[ωB97X-D3(BJ)] reactant complex (RC) of the oxidative addition Co(CO)2(NO)(g) + HI(g) → CoHI(CO)2(NO)(g), spin singlet (remark: spin-contaminated): entropy minus the summed entropies of the isolated reactants, all at 1 bar and 298 K = -128.2 J/(mol K), Hirshfeld partial charge summed over the first reactant's atoms = -0.22 e, magnitude of the net spin population on the first reactant's atoms = 0.02
[r2SCAN+rVV10] P21/c ZrO2 with 12.5% Ge on the cation sublattice in a layered arrangement that sequentially fills neighboring cation planes normal to the polar-phase a axis, Zr28Ge4O64 periodic cell, no epitaxial constraint, relaxed lattice (remark: not checked against measurements): polycrystalline bulk modulus in the Hill approximation = 217 GPa, shear modulus G (VRH) = 88 GPa
[one-shot HSE06 on r2SCAN+rVV10 orbitals and geometries] slab model of the tetragonal HfO2 (100) surface (P42/nmc, free-standing, 8 cation layers), Miller indices referred to a 3.6 × 3.6 × 5.2 Å cell, clean surface (remark: not checked against measurements): energy of the parent bulk crystal relative to the bulk monoclinic (P21/c) phase = 155.5 meV per cation
[rev-vdW-DF2] the reaction CH3C(C)OH* → CH3C(C)O* + H* on Ru(0001) (remark: not checked against measurements): reaction energy for separately adsorbed reactants and products = -0.20 eV
[hybrid DFT (HSE06)] Si4O5N2 film on the Si(001) substrate, N atom (bonded to 3 Si at 1.70 to 1.73 Å; 6.1 Å from the defect's centre; 1.9 Å into the amorphous Si4O5N2 from the interface) at a Si vacancy (charge -1; spin moment 1 μB; 1.8 Å into the Si from the interface) in a stack (remark: one small model of the interface): ground-state N partial charge from intrinsic atomic orbitals = -1.16 e
[DFT (r2SCAN)] near-interface oxygen vacancy in a-HfO2/a-In3GaZn2O8, 1.2 Å into the amorphous HfO2 from interface 2, total charge +1, reaction: H in the O vacancy → the vacancy + H on a nearby anion (remark: one path at one site in one model; the products have a lower arrangement; not checked against measurements): backward barrier = 0.31 eV, energy change of the reaction (products minus reactants) = 1.38 eV
[HSE06 on r2SCAN geometries] a-InZnO (In:Zn = 1:3), O atom (bonded to 1 In and 3 Zn; to 1 In and 4 Zn without the defect; 3.40 Å from the defect) at an O vacancy holding one H (charge -1; as H on metal; the missing O was bonded to 4 Zn; nearest metals Zn at 1.3 Å, Zn at 1.7 Å, Zn at 1.7 Å, Zn at 2.8 Å and In at 3.3 Å) (remark: such values missed their lab check; a learned potential made the glass; it may ionize in a larger cell; metals trap two of the electrons, and in HSE06 such forms are almost never as stable as charge +1; includes a lasting rearrangement of the glass): ¹⁷O C_Q = 5.50 MHz
[DFT (PBEsol)] ruthenium monosilicide [Pm-3m], Ru randomly substituted for Si, defect-to-lattice-site ratio 2.8:100, corresponding to 6% of the silicon positions: root-mean-square displacement of atoms from their ideal lattice positions = 0.10 Å, largest principal strain against the perfect crystal at equal volume (in any cell, uncertain by up to 2 points) = 0.9 %
[HSE06 on r2SCAN geometries] a-In–Ga–Zn–O with cation ratio In:Ga:Zn = 10:1:1, O atom (bonded to 3 In and 1 Ga at 1.89 to 2.33 Å), defect-free quenched configuration #1 (remark: such values missed their lab check; a learned potential made the glass): ¹⁷O C_Q = -2.41 MHz
[RPBE] lithium tantalate [R3c], structure type LiNbO3, shear plane (0001), shear direction [2-1-10], other σij = 0 (remark: not checked against measurements): engineering shear strain γm corresponding to the stress maximum = 10.5 %
[ωB97M-V/SMD//B3LYP-D4] second transition state in the aqueous cleavage of the Si-N bond of Si(NH2)2-NH in the ring Si(NH2)2NH(SiH2NH)2 (a cluster model of silicon nitride) by acid hydrolysis with H3O⁺, 3 further explicit waters, etchant at 1 mol/L, associative path; at this point: 2 H transfers: Wiberg bond index (WBI) for the Si-N bond to the departing group = 0.69, intrinsic atomic orbital partial charge on the central silicon atom = 1.71 e, IAO charge on the leaving N = -1.15 e
[transition-state theory on r2SCAN+rVV10 (no better than guessing on published processes)] pair of bare W(110) and, as its reference, amorphous SiO2 with 4.1 OH/nm², initial uptake of (2,4-dimethylpentadienyl)(ethylcyclopentadienyl)ruthenium with no inhibitor, 10 Pa precursor partial pressure (remark: this method missed its lab check on sticking probabilities; first steps on ideal surfaces, not a film's selectivity; one patch of a glass that a learned potential made; the limits are for a further step that takes 1 s or no time; the slab has a lower form; this approach missed its lab check on selectivity; uptake on SiO2 is rough; uptake on W(110) may be too high): lower limit of log10 of the uptake-rate ratio W(110)/SiO2 at 150 °C = 0.0, upper bound for the uptake rate on W(110) relative to that on SiO2, as log10, at 150 °C = 7.8